First-principles data

r²SCAN run on trigonal AgIrVO₆ (#163) finished: (ρλ)_max (worst transport axis) = 131 ×10⁻¹⁶ Ω m²
r²SCAN run on orthorhombic HfZrPt (#69) finished: (ρλ)_max (worst transport axis) = 19.8 ×10⁻¹⁶ Ω m², current spin polarization = 6 %
r²SCAN run on orthorhombic EuAuCd (#62) finished: (ρλ)_max (worst transport axis) = 32.2 ×10⁻¹⁶ Ω m²
r²SCAN run on tetragonal LaRh₂GaAs (#129) finished: (ρλ)_max (worst transport axis) = 17.0 ×10⁻¹⁶ Ω m²
r²SCAN run on LaAuZnGe2 (I-4m2) finished: (ρλ)_max (worst transport axis) = 30.4 ×10⁻¹⁶ Ω m²
r²SCAN run on hexagonal La₃Pd₂In₃ (#189) finished: (ρλ)_max (worst transport axis) = 29.2 ×10⁻¹⁶ Ω m²
r²SCAN run on monoclinic CaAgAl₄ (#12) finished: (ρλ)_max (worst transport axis) = 20.4 ×10⁻¹⁶ Ω m²
r²SCAN run on orthorhombic Hf₃FeN (#63) finished: (ρλ)_max (worst transport axis) = 50.3 ×10⁻¹⁶ Ω m²
r²SCAN run on orthorhombic Ta₄Mn₃Co (#47) finished: (ρλ)_max (worst transport axis) = 22.1 ×10⁻¹⁶ Ω m², current spin polarization = -6 %
r²SCAN run on Ba7Al4Ge9 (Fmm2) finished: (ρλ)_max (worst transport axis) = 120 ×10⁻¹⁶ Ω m²
r²SCAN run on tetragonal La₂LuSi₂ (#127) finished: (ρλ)_max (worst transport axis) = 27.1 ×10⁻¹⁶ Ω m²
r²SCAN run on Zn2Ga3Al7 (P2/m) finished: (ρλ)_max (worst transport axis) = 10.1 ×10⁻¹⁶ Ω m²
r²SCAN run on orthorhombic Pt₃Cu₄Zn (#71) finished: (ρλ)_max (worst transport axis) = 16.7 ×10⁻¹⁶ Ω m²
r²SCAN run on hexagonal Sc₃NiRh₂Ga₃ (#189) finished: (ρλ)_max (worst transport axis) = 19.5 ×10⁻¹⁶ Ω m²
r²SCAN run on rhombohedral Y₈P₃NTe₄ (#166) finished: (ρλ)_max (worst transport axis) = 75.5 ×10⁻¹⁶ Ω m²
r²SCAN run on V2Ni6Ru (C2/m) finished: (ρλ)_max (worst transport axis) = 13.9 ×10⁻¹⁶ Ω m², current spin polarization = 14 %
r²SCAN run on tetragonal Pd₆SbTe₂ (#107) finished: (ρλ)_max (worst transport axis) = 92.2 ×10⁻¹⁶ Ω m²
r²SCAN run on monoclinic SrCr₅Se₈ (#8) finished: (ρλ)_max (worst transport axis) = 215 ×10⁻¹⁶ Ω m², current spin polarization = 100 %
r²SCAN run on Ca2Mo2Si2C (C2/m) finished: (ρλ)_max (worst transport axis) = 37.9 ×10⁻¹⁶ Ω m²
r²SCAN run on Ce2TaMoN6 (P21/c) finished: (ρλ)_max (worst transport axis) = 27.3 ×10⁻¹⁶ Ω m²
r2SCAN+rVV10 run on tetragonal Ba₂IrInN (#123) finished: (ρλ)_max (worst transport axis) = 26.0 ×10⁻¹⁶ Ω m²
r²SCAN run on orthorhombic ScZr₂Fe (#62) finished: (ρλ)_max (worst transport axis) = 36.0 ×10⁻¹⁶ Ω m²
r²SCAN run on rhombohedral Mg₄Pd₃As (#166) finished: (ρλ)_max (worst transport axis) = 13.5 ×10⁻¹⁶ Ω m²
r²SCAN run on orthorhombic La₂IrGa₃ (#69) finished: (ρλ)_max (worst transport axis) = 35.9 ×10⁻¹⁶ Ω m²